First-principles data

Calculations on a Mn_{i} center in diamond-cubic germanium (at the measured lattice, charge +2, spin 5/2, about Td symmetry, nucleus: Mn with 10 Ge at 2.57 to 2.88 Å, part of the defect and with the most spin) with HSE06 (remark: transition-metal guests' couplings missed their lab check; the orbital term is left out, and may be large) yield a principal value of A(⁵⁵Mn) with the smallest absolute value of -89.0 MHz, a manganese-55 hyperfine tensor eigenvalue with the second-largest absolute value of -89.0 MHz, an A(⁵⁵Mn) principal value of largest magnitude of -89.0 MHz and a core-polarization contribution to the ⁵⁵Mn isotropic hyperfine constant of -215 MHz.